Calculated properties

Compound	Symmetry	System	Functional	Remark	Result	experimental value
α-V$_{2}$O$_{5}$	-	(010) slab, 11.6 Å film	DFT-LDA	-	conduction band minimum below the vacuum level 5.87 eV	V2O5 (Pmmn): electron affinity = 6.46 eV
Ta-Nb-Fe compound Ta$_{3}$Nb$_{3}$Fe$_{7}$	R3m, no. 160	-	r2SCAN meta-GGA	doubtful	ΔH$_{mix}$ relative to Ta$_{6}$Fe$_{7}$ (R$\bar{3}$m) and Nb$_{6}$Fe$_{7}$ (R$\bar{3}$m) 1.995 meV per atom	-
InGaNSb	P3m1	(11-20) surface, 5.8 Å film	vdW-DF-C09	doubtful	near-Fermi-level density of states (DOS, window half-width ≈ 0.2 eV) 0.077 states/eV per atom	-
Hf$_{2}$Ta$_{2}$NbC$_{5}$ (hafnium tantalum niobium carbide)	Cm, no. 8	Pb replacing Ta (site 2 of 2), 1 in 6	DFT (PBE)	doubtful: it relaxed to a cell whose proportions differ from the given one's by over 8%	near-Fermi-level density of states (DOS, window half-width ≈ 0.4 eV) 0.271 states/eV per atom	-
ordered Ga$_{0.75}$Al$_{0.25}$As	P3m1, no. 156	(11$\bar{2}$0) slab, 10.0 Å film	DFT (PBEsol)	-	calculated direct band gap 1.383 eV	Ga0.75Al0.25As (alloy, F-43m): band gap = 1.81 eV (film, 300 K, direct, reflectivity)
Nb$_{4}$SiGe$_{2}$Sn$_{3}$	Imm2, no. 44	-	RPBE	-	heat of formation 0.10 eV/atom	-
ilmenite CdSnO3	R-3	(11-20) surface, 5.5 Å film	DFT (PBEsol)	-	calculated VBM–CBM gap 1.38 eV	bulk CdSnO3 (ilmenite, R-3): band gap = 3.07 eV
Ni-Al compound NiAl$_{2}$	I4/mmm, no. 139	Zn replacing Al, 1 in 18	TPSS	doubtful: it includes the strain energy of another functional's geometry	ΔE$_{sub}$ -0.11 eV	-
A15 Mo$_{3}$Ge	-	-	DFT (PBE)	-	near-Fermi-level density of states (DOS, window half-width ≈ 0.4 eV) 0.525 states/eV per atom	-
InNa$_{3}$O$_{2}$ (indium sodium oxide)	Pmmm, no. 47	Cd replacing In, 1 in 4	DFT-LDA	-	near-Fermi-level density of states (DOS, window half-width ≈ 0.4 eV) 0.211 states/eV per atom	-
GaAlN2	P3m1	neutral Ga vacancy, 36-atom cell, from the pure elements	PET-OMat-S (machine-learned potential)	-	defect formation enthalpy ΔH$_{f}$ 7.35 eV	-
RbKNb$_{2}$O$_{6}$ (rubidium potassium niobium oxide)	Amm2, no. 38	-	DFT (PBEsol)	-	a-axis length 3.983 angstrom; lattice constant b 7.966 angstrom; lattice constant c 8.249 angstrom	-
Na2ZnSe2	Ibam	N substituting for Se, 25% N	DFT (PBE)	-	M$_{tot}$ per cell 1 μB	-
Ag-Al compound AgAl$_{3}$	P$\bar{1}$, no. 2	neutral Al antisite on the Ag site, 32-atom cell	DFT (PBE)	-	near-Fermi-level density of states (DOS, window half-width ≈ 0.4 eV) 0.355 states/eV per atom	-
Ba$_{2}$HfZrO$_{6}$ (barium hafnium zirconium oxide)	P4/mmm, no. 123	neutral Hf antisite on the Ba site, 30-atom cell, from the pure elements	SevenNet-l3i5 (machine-learned potential)	-	defect formation enthalpy ΔH$_{f}$ 4.27 eV	-
B1 MgO	-	(001) slab, 8.4 Å film	r2SCAN meta-GGA	-	conduction band minimum below the vacuum level 1.20 eV	MgO (Fm-3m): electron affinity = 0.85 eV
β-LiPb	Pm-3m	(110) surface, 7.6 Å film	r2SCAN meta-GGA	doubtful: it includes the strain energy of another functional's geometry	E$_{surf}$ 0.49 J/m^2	-
BaZnF$_{4}$ (barium zinc fluoride)	Cmc2$_{1}$, no. 36	(010) slab, 14.6 Å film	r2SCAN meta-GGA	-	ionization energy 7.54 eV	-
GeBi$_{2}$Sb$_{2}$S$_{7}$	P3m1, no. 156	neutral H in an interstitial position, 36-atom cell	rVV10	-	maximum host-atom displacement Δr$_{max}$ 0.753 angstrom	-
AgAlSSe	Cc, no. 9	(010) slab, 4.2 Å film	PBE0@PBE	-	calculated VBM–CBM gap 4.46 eV	-
BN	Fmm2, no. 42	two-dimensional structure, 2 layers	rev-vdW-DF2	-	CBM effective mass 0.45 m0	-
ZrO$_{2}$ (zirconium oxide)	Pnma, no. 62	N replacing O (3-fold site), 6.25% N	DFT (PBEsol)	doubtful	highest spin moment of any atom 0.491 μB	-
wurtzite ZnO	P63mc	Y substituting for Zn, 1 in 18	DFT (PBEsol)	-	calculated largest gap near E$_{F}$ 0.776 eV; calculated gap between the highest occupied and lowest unoccupied levels 0.000 eV	undoped ZnO (P63mc): band gap = 3.44 eV (0 K)
Ca6SiGeN2	Fm-3m	-	DFT (PBEsol)	-	bulk elastic modulus 61 GPa	-